Within GGA-PBEsol, Ba2Mn3As2O2 (space group I-4m2) is found to have a lowest zone-centre optic mode frequency (negative when imaginary) of 81.60 cm⁻¹.